Computed values

Task: estimate the transition-state theory on r²SCAN+rVV10 result for the reaction [C5H7O2]* + HfCp(OMe)3 → OMe* + [C5H7O2]Hf(C5H5)(OMe)2* (HfCp(OMe)3 = (cyclopentadienyl)trimethoxohafnium) at a full inhibitor layer of acetylacetone (enol) (bound by Hacac → C5H7O2* + ½ H2; 2.7 per nm²) on bare W(110) (1.48 nm² cell, gas at 10 Pa) (remark: not checked against measurements; the product can fall back, so it assumes a further step that takes 1 s; with estimated vibrations).
Answer: log10 of the net rate per site in s⁻¹, ignoring competing reactions (150 °C) -26.9, log10 of the net rate per site in s⁻¹, ignoring competing reactions (250 °C) -25.4 and log10 of the net rate per site in s⁻¹, ignoring competing reactions (350 °C) -24.4

Q: What does transition-state theory on r²SCAN+rVV10 give for the reaction Mo(CO)6 → Mo(CO)5* + CO at a full inhibitor layer of 2,2,6,6-tetramethyl-3,5-heptanedione (enol) (bound by Hthd + OH* → C11H19O2* + H2O; 1.8 per nm²), less one molecule per cell, on a-Al2O3 with a surface OH coverage of 7.2 per nm² (in-plane cell area 1.11 nm², pressure of the gas 10 Pa) (remark: not checked against measurements; one patch of a glass that a learned potential made; the slab has a lower form; with estimated vibrations)?
A: The log10 of the net rate per site in s⁻¹, ignoring competing reactions (150 °C) is -6.3, the log10 of the net rate per site in s⁻¹, ignoring competing reactions (250 °C) is -5.2 and the log10 of the net rate per site in s⁻¹, ignoring competing reactions (350 °C) is -4.5.

Q: What does transition-state theory on ωB97M-V//r²SCAN+rVV10 give for the reaction O-H* + Hf(NMe2)4 → O-Hf(NMe2)3* + HNMe2 (Hf(NMe2)4 = tetrakis(dimethylamido)hafnium) at a full inhibitor layer of butylphosphonic acid (bound by BuPO3H2 + OH* → PC4H10O3* + H2O; 0.7 per nm²) on model SiOCH: methylated a-SiO2, 2.8 Si-CH3 nm⁻², 1.4 OH nm⁻² (in-plane cell area 1.45 nm², pressure of the gas 10 Pa) (remark: not checked against measurements; from a constrained structure, not a true saddle; one patch of a glass that a learned potential made; the slab may have a lower form; the top may be a constrained point on the way into the layer; with estimated vibrations)?
A: The log10 of the net rate per site in s⁻¹, ignoring competing reactions (150 °C) is -2.5, the log10 of the net rate per site in s⁻¹, ignoring competing reactions (250 °C) is -3.0 and the log10 of the net rate per site in s⁻¹, ignoring competing reactions (350 °C) is -3.4.

Q: What does transition-state theory on ωB97M-V//r²SCAN+rVV10 give for the reaction O-H* + HfCp(NMe2)3 → O-Hf(C5H5)(NMe2)2* + HNMe2 (HfCp(NMe2)3 = (cyclopentadienyl)tris(dimethylamido)hafnium) at a full inhibitor layer of pyrrole (bound by pyrrole + OH* → C4H4N* + H2O; 3.3 per nm²) on amorphous HfO2 with 6.7 OH per nm² (1.19 nm² cell, gas at 10 Pa) (remark: not checked against measurements; a surface atom is drawn up, over an unknown barrier; one patch of a glass that a learned potential made; other bonds change too; with estimated vibrations)?
A: The log10 of the net rate per site in s⁻¹, ignoring competing reactions (150 °C) is -16.7, the log10 of the net rate per site in s⁻¹, ignoring competing reactions (250 °C) is -14.9 and the log10 of the net rate per site in s⁻¹, ignoring competing reactions (350 °C) is -13.7.

Q: What does transition-state theory on optB88-vdW//r²SCAN+rVV10 give for the reaction NH3 → NH2* + H* on bare Ru(0001) surface (in-plane cell area 1.01 nm², pressure of the gas 10 Pa) (remark: r2SCAN+rVV10 missed its lab check on sticking probabilities; assumes that the H is carried off)?
A: The log10 of the net rate per site in s⁻¹, ignoring competing reactions (150 °C) is -0.7, the log10 of the net rate per site in s⁻¹, ignoring competing reactions (250 °C) is 0.9, the log10 of the net rate per site in s⁻¹, ignoring competing reactions (350 °C) is 1.0 and the log10 of the net rate per site in s⁻¹, ignoring competing reactions (450 °C) is 1.1.

Task: estimate the transition-state theory on optB88-vdW//r²SCAN+rVV10 result for the reaction BCl3 → BCl2* + Cl* (opening one of the surface's Si-Si bonds) on Si(100)-(2×1), with one Cl on each dimer atom (1.18 nm² cell, gas at 10 Pa) (remark: r2SCAN+rVV10 missed its lab check on sticking probabilities; the product can fall back, so it assumes a further step that takes 1 s).
Answer: log10 of the net rate per site in s⁻¹, ignoring competing reactions (150 °C) -31.1, log10 of the net rate per site in s⁻¹, ignoring competing reactions (250 °C) -27.4, log10 of the net rate per site in s⁻¹, ignoring competing reactions (350 °C) -25.0 and log10 of the net rate per site in s⁻¹, ignoring competing reactions (450 °C) -23.2

Q: What does transition-state theory on rev-vdW-DF2//r²SCAN+rVV10 give for the reaction Mo(NMe2)4 → Mo(NMe2)3* + NMe2* (Mo(NMe2)4 = tetrakis(dimethylamido)molybdenum) at a full inhibitor layer of (dimethylamino)trimethylsilane (bound by SiMe3(NMe2) → SiC5H14N* + ½ H2; 2.0 per nm²), less one molecule per cell, on bare Mo(110) surface (in-plane cell area 1.54 nm², pressure of the gas 10 Pa) (remark: not checked against measurements; with estimated vibrations)?
A: The log10 of the net rate per site in s⁻¹, ignoring competing reactions (150 °C) is 4.2, the log10 of the net rate per site in s⁻¹, ignoring competing reactions (250 °C) is 4.1 and the log10 of the net rate per site in s⁻¹, ignoring competing reactions (350 °C) is 3.9.

Q: What does transition-state theory on rev-vdW-DF2//r²SCAN+rVV10 give for the reaction MoO2Cl2 → MoO2Cl* + Cl* at a full inhibitor layer of butyltrihydroxysilane (bound by Si(nBu)(OH)3 → SiC4H11O3* + ½ H2; 5.6 per nm²), less one molecule per cell, on TiN(100) (clean surface) (in-plane cell area 1.78 nm², pressure of the gas 10 Pa) (remark: not checked against measurements; from a constrained structure, not a true saddle; the product can fall back, so it assumes a further step that takes 1 s; with estimated vibrations)?
A: The log10 of the net rate per site in s⁻¹, ignoring competing reactions (250 °C) is -13.9, the log10 of the net rate per site in s⁻¹, ignoring competing reactions (400 °C) is -14.0 and the log10 of the net rate per site in s⁻¹, ignoring competing reactions (550 °C) is -14.0.

Task: estimate the transition-state theory on optB88-vdW//r²SCAN+rVV10 result for the reaction C6H9* + H2O → hexyne + OH* at a full inhibitor layer of 3-hexyne (bound by hexyne → C6H9* + ½ H2; 2.7 per nm²) on bare Cu(111) surface (in-plane cell area 1.48 nm², pressure of the gas 10 Pa) (remark: r2SCAN+rVV10 missed its lab check on layers' densities and losses; a higher saddle may lie on the way; the loss may only thin the layer).
Answer: log10 of the net rate per site in s⁻¹, ignoring competing reactions (150 °C) -2.3, log10 of the net rate per site in s⁻¹, ignoring competing reactions (250 °C) -1.7, log10 of the net rate per site in s⁻¹, ignoring competing reactions (350 °C) -1.4 and log10 of the net rate per site in s⁻¹, ignoring competing reactions (450 °C) -1.1

Q: What does transition-state theory on rev-vdW-DF2//r²SCAN+rVV10 give for the reaction C6H6N* + H* → aniline at a full inhibitor layer of aniline (bound by aniline + OH* → C6H6N* + H2O; 2.7 per nm²) on amorphous MoO3 with 4.1 OH per nm² (a model of molybdenum's native oxide) (1.46 nm² cell) (remark: r2SCAN+rVV10 missed its lab check on layers' densities and losses; a structure isn't fully relaxed; from a constrained structure, not a true saddle; one patch of a glass that a learned potential made; the loss may only thin the layer; with estimated vibrations)?
A: The log10 of the net rate per site in s⁻¹, ignoring competing reactions (150 °C) is 6.4, the log10 of the net rate per site in s⁻¹, ignoring competing reactions (250 °C) is 7.8, the log10 of the net rate per site in s⁻¹, ignoring competing reactions (350 °C) is 8.7 and the log10 of the net rate per site in s⁻¹, ignoring competing reactions (450 °C) is 9.4.

Q: What does transition-state theory on HSE06-D3(BJ)//r²SCAN+rVV10 give for the reaction O-H* + Ru(PhEt)(Et-chd) → O-Ru(PhEt)(Et-chd·H)* (Ru(PhEt)(Et-chd) = (1-ethyl-1,4-cyclohexadiene)(ethylbenzene)ruthenium) on amorphous TiO2 with 4.1 OH per nm² (1.46 nm² cell, gas at 10 Pa) (remark: r2SCAN+rVV10 missed its lab check on sticking probabilities; a higher saddle may lie on the way; a lower path may exist; crowded by its periodic images; one patch of a glass that a learned potential made; the product can fall back, so it assumes a further step that takes 1 s; the saddle covers only part of the step)?
A: The log10 of the net rate per site in s⁻¹, ignoring competing reactions (150 °C) is -2.6, the log10 of the net rate per site in s⁻¹, ignoring competing reactions (250 °C) is -2.5, the log10 of the net rate per site in s⁻¹, ignoring competing reactions (350 °C) is -4.2 and the log10 of the net rate per site in s⁻¹, ignoring competing reactions (450 °C) is -5.9.

Q: What does transition-state theory on HSE06-D3(BJ)//r²SCAN+rVV10 give for the reaction [C6H5S]* + HfCp(NMe2)3 → NMe2* + [C6H5S]Hf(C5H5)(NMe2)2 (HfCp(NMe2)3 = (cyclopentadienyl)tris(dimethylamido)hafnium) at a full inhibitor layer of benzenethiol (bound by PhSH + NH2* → C6H5S* + NH3; 3.4 per nm²) on amorphous Si3N4 surface with 4.3 NH2 nm⁻² and 4.3 NH nm⁻² (in-plane cell area 1.16 nm², pressure of the gas 10 Pa) (remark: not checked against measurements; from a constrained structure, not a true saddle; its edge-sharing tetrahedra may be unusually reactive; one patch of a glass that a learned potential made; the final products' energy is unknown; the slab has a lower form; with estimated vibrations)?
A: The log10 of the net rate per site in s⁻¹, ignoring competing reactions (150 °C) is -65.2, the log10 of the net rate per site in s⁻¹, ignoring competing reactions (250 °C) is -53.5 and the log10 of the net rate per site in s⁻¹, ignoring competing reactions (350 °C) is -45.6.

Task: estimate the transition-state theory on optB88-vdW//r²SCAN+rVV10 result for the reaction Ru(C6H6)(chd) → C12H13Ru* + H* (by C-H scission, and then H2O leaves to the gas, taking the surface's OH with it; Ru(C6H6)(chd) = (benzene)(1,3-cyclohexadiene)ruthenium) on Cu2O(100) with 5.6×10¹⁴ cm⁻² bridging OH (copper native oxide model) (in-plane cell area 1.43 nm², pressure of the gas 10 Pa) (remark: r2SCAN+rVV10 missed its lab check on sticking probabilities; a lower path may exist; an upper limit).
Answer: log10 of the net rate per site in s⁻¹, ignoring competing reactions (150 °C) -6.9, log10 of the net rate per site in s⁻¹, ignoring competing reactions (250 °C) -5.7, log10 of the net rate per site in s⁻¹, ignoring competing reactions (350 °C) -4.8 and log10 of the net rate per site in s⁻¹, ignoring competing reactions (450 °C) -4.2

Task: estimate the transition-state theory on optB88-vdW//r²SCAN+rVV10 result for the reaction HfCp(NMe2)3 → Hf(C5H5)(NMe2)2* + NMe2* (HfCp(NMe2)3 = (cyclopentadienyl)tris(dimethylamido)hafnium) on amorphous Ta2O5 with 4.7 OH per nm² (1.27 nm² cell, gas at 10 Pa) (remark: r2SCAN+rVV10 missed its lab check on sticking probabilities; one patch of a glass that a learned potential made; the product can fall back, so it assumes a further step that takes 1 s; the slab has a lower form; with estimated vibrations).
Answer: log10 of the net rate per site in s⁻¹, ignoring competing reactions (150 °C) 1.9, log10 of the net rate per site in s⁻¹, ignoring competing reactions (250 °C) 1.3, log10 of the net rate per site in s⁻¹, ignoring competing reactions (350 °C) -1.5 and log10 of the net rate per site in s⁻¹, ignoring competing reactions (450 °C) -3.7

Q: What does transition-state theory on rev-vdW-DF2//r²SCAN+rVV10 give for the reaction MoCl5 → MoCl4* + Cl* at a full inhibitor layer of acetylacetone (enol) (bound by Hacac + OH* → C5H7O2* + H2O; 3.0 per nm²), less one molecule per cell, on hydroxylated monoclinic ZrO2(-111) with 4.5 bridging OH nm⁻² (in-plane cell area 1.33 nm², pressure of the gas 10 Pa) (remark: not checked against measurements; an unconfirmed saddle; the product can fall back, so it assumes a further step that takes 1 s; the reference layer relaxed to a lower form; with estimated vibrations)?
A: The log10 of the net rate per site in s⁻¹, ignoring competing reactions (250 °C) is -0.2, the log10 of the net rate per site in s⁻¹, ignoring competing reactions (400 °C) is -3.3 and the log10 of the net rate per site in s⁻¹, ignoring competing reactions (550 °C) is -5.2.